Simulation summary

| compound | space group | method | formation energy per atom [eV atom⁻¹] |
|---|---|---|---|
| MgMn2Cr2O8 | Imm2 | r²SCAN+U | -2.23 |
| PrZn3As3 | P6_3/mmc | r2SCAN meta-GGA | -0.68 |
| KBaSb | P63/mmc | vdW-DF3-opt2 | -0.87 |
| Rb2K4S3 | C2/m | r2SCAN meta-GGA | -1.24 |
| MnFe4Al8 | I4/mmm | r2SCAN meta-GGA | -0.19 |
| VSBr | Pmmn | r2SCAN meta-GGA | -1.16 |
| CaCuSb | P63/mmc | DFT (PBE) | -0.68 |
| Y2CuFeO6 | P2_1/c | r²SCAN+U | -2.62 |